Calculated properties

According to r²SCAN+D3(BJ)-ATM, N substituting for O (site 2 of 2) in Mg2TiGeO6 (R3) (1 in 24) (remark: doubtful: it includes the strain energy of another functional's geometry) has a substitution energy of 5.35 eV.

When NaCl (Fm-3m) is measured, the band gap is 8.5 eV (rock-salt, approximate). According to DFT-LDA, halite (NaCl) has a calculated minimum direct band gap of 4.782 eV.

According to DFT-LDA, a neutral Sb-on-Te antisite (site 5 of 7) in GeBi2Sb2Te7 (P3m1) (36-atom cell, from the pure elements) has a ΔE_f of 0.87 eV.

At the DFT (PBE) level, the (010) surface of ZrTiS4 (P21/m) (5.5 Å film) (remark: doubtful: it includes the strain energy of another functional's geometry) shows a specific surface energy of 0.63 J m⁻².

At the hybrid DFT (HSE06) level, rhombohedral GaInSc₂O₆ (R3) shows a calculated E_g of 5.01 eV.

At the DFT (PBE) level, an Ag(Pt) center in trigonal Al₃CuPt (P3m1) (under +2% of biaxial strain in the (0001) plane, 1 in 9) shows a substitution energy of 2.68 eV.

According to DFT (PBEsol), a Ba(Y) center (site 2 of 2) in rhombohedral GaScY₂N₄ (R3m) (1 in 8) has a lattice parameter a of 3.317 Å, a cell parameter along the c axis of 31.83 Å, a mean dopant–neighbour distance over the 6 closest atoms of 2.556 Å and a relative change in mean atomic volume of 3.071 %.

At the DFT (r2SCAN) level, a V(Ti)× center in cubic TiC (32-atom cell, Ti-rich) shows a ΔE_f of 9.19 eV.

At the DFT (PBE) level, the (100) tetragonal NiLaBP surface (P4/nmm) (6.0 Å film) shows a density of states within about 0.2 eV of the Fermi energy of 0.569 states/eV per atom.

At the WC level, orthorhombic TaY₂LaO₇ (Cmcm) (remark: doubtful: it includes the strain energy of another functional's geometry) shows an enthalpy of mixing ΔH_mix from the Cmcm end members La₃TaO₇ and Y₃TaO₇ of -32.20 meV/atom.

According to DFT (PBEsol), the (010) orthorhombic TiZrSi₄ surface (Amm2) (3.6 Å film) (remark: doubtful: it includes the strain energy of another functional's geometry) has a specific surface energy of 2.29 J m⁻².

According to DFT (PBEsol), the (100) surface of BVS4 (I-4) (10.1 Å film) has a specific surface energy of 0.27 J m⁻².

According to PBE+D3, the (11-20) rhombohedral Al₃GaAs₄ surface (R3m) (6.0 Å film) (remark: doubtful: it includes the strain energy of another functional's geometry) has a specific surface energy of 0.94 J m⁻².

According to PET-OMat-S (machine-learned potential), orthorhombic ZnMnF₂Cl₂ (Cmmm) has a VRH shear modulus G of 22.11 GPa and an E_Hill of 59.69 GPa.

According to DFT (r2SCAN), the (111) L12 MnPt₃ surface (Pm-3m) (9.1 Å film) has a workfunction of 5.11 eV.

According to WC, Pt2GeSi (Pmn21) has a density of states within about 0.2 eV of the Fermi energy of 0.240 states/eV per atom.

According to PET-OMat-S (machine-learned potential), monoclinic IrRu₂VO₈ (Pm) has a bulk modulus K of 245 GPa.

According to DFT-LDA, an Asᵢ× center in B1 ScAs (32-atom cell, As-rich) (remark: doubtful: it includes the strain energy of another functional's geometry) has a ΔE_f of 3.69 eV.

According to PBE+D3, the (100) surface of AgP2 (P21/c) (11.3 Å film) has a specific surface energy of 0.65 J m⁻².

When NiS (α) is measured, the formation enthalpy is -82 kJ/mol. According to DFT (PBE), NiS (Fm-3m) (remark: doubtful: it includes the strain energy of another functional's geometry) has a formation enthalpy of -0.23 eV atom⁻¹.

At the DFT (PBEsol) level, rhombohedral Au₃Rb₃Sb₂ (R-3m) shows a formation enthalpy of -0.41 eV atom⁻¹.

According to HSE06@PBE, a sheet of In4Ga2Se5S (Cm) (2 layers) has a calculated E_g of 1.84 eV.

According to HSE06@PBE, the (110) surface of ZrPtSi (F-43m) (10.8 Å film) (remark: doubtful: the step to a band edge, which was taken from another method's bands, may not hold here) has an electron affinity of 3.51 eV.

At the DFT (PBE) level, a Znᵢ× center in monoclinic Al₃InZn₂O₈ (Cm) (28-atom cell, from the pure elements) shows a ΔE_f of 4.55 eV.

At the PET-MAD-S 1.6 (machine-learned potential) level, trigonal VS₂ (P-3m1) (remark: doubtful: it includes the strain energy of another functional's geometry) shows a formation enthalpy of -1.00 eV atom⁻¹.

According to DFT (PBEsol), the (11-20) surface of Si3C (P3m1) (6.8 Å film) (remark: doubtful: it includes the strain energy of another functional's geometry) has a specific surface energy of 0.80 J m⁻².

At the DFT (r2SCAN) level, monoclinic Pb₃Se₂Te (C2/c) shows a V/N of 31.3 Å3/atom.

At the DFT (PBEsol) level, orthorhombic Al₂Ga₃PSb₄ (Imm2) shows a lattice parameter a of 4.246 Å, a b of 4.251 Å, a cell parameter along the c axis of 29.86 Å, a ρ of 4.812 g/cm³, an average nearest-neighbor distance of 2.577 Å and a minimum atomic pair distance r_min of 2.450 Å.

At the DFT (PBEsol) level, cubic CuMgF₃ (Pm-3m) shows a density of states within about 0.4 eV of the Fermi energy of 2.087 states/eV per atom.

According to MACE-MPA-0 (machine-learned potential), tetragonal Nb₂Sc₂Sr₃BaO₁₂ (P4mm) (remark: doubtful: the cell and its end members may not have kept one structure) has an enthalpy of mixing ΔH_mix from the P4/mmm end members Ba₂ScNbO₆ and Sr₂ScNbO₆ of -0.661 meV/atom.

According to DFT (PBE), the (010) orthorhombic FeMnB₂ surface (Pmc2₁) (12.1 Å film) (remark: doubtful: it includes the strain energy of another functional's geometry) has a specific surface energy of 3.06 J m⁻².

Experiment gives undoped LiF (Fm-3m) a band gap of 13.6 eV (direct). According to PBE0@PBE, a Hᵢ× center in tetragonal LiF (I4/mmm) (under +0.5% of biaxial strain in the (001) plane, 32-atom cell) (remark: doubtful) has a calculated largest energy gap near the Fermi level of 4.992 eV.